Simulation summary

- CdAuSb in F-43m, neutral Cd self-interstitial, 24-atom cell: LDA (remark: doubtful: the average over energy may be far from the value at the Fermi level itself, and can even change the other way) density of states within about 0.4 eV of the Fermi level 0.336 states/eV per atom
- Ge$_2$TeSe, 2D slab: LDA energy of mixing from GeSe and GeTe as such sheets 14.12 meV/atom
- MoN in Amm2, substitutional Nb on the Mo site, under -3% of biaxial strain in the (10-10) plane, 1 in 16: PBEsol density of states within about 0.4 eV of the Fermi level 0.501 states/eV per atom
- Sn$_6$CuAu$_5$ in P-3m1: LDA (remark: doubtful) density of states within about 0.4 eV of the Fermi level 0.335 states/eV per atom
- GaIn$_2$As$_3$ in Cc, (010) slab, 6.3 Å film: vdW-DF-C09 calculated smallest direct gap 0.749 eV
- In$_4$K in I4/mmm, (100) slab, 7.4 Å film: PBE density of states within about 0.2 eV of the Fermi level 0.621 states/eV per atom
- chalcopyrite GaCuSe$_2$, (110) slab, 4.0 Å film: PBEsol mean distance to the nearest neighbour 2.339 Å, distance between the film's outermost nuclei 2.803 Å, shortest distance between two atoms 2.317 Å
- BiSb3Se3Te3 in Cm, sheet, 2 layers: r2SCAN+D4 ionization potential 4.88 eV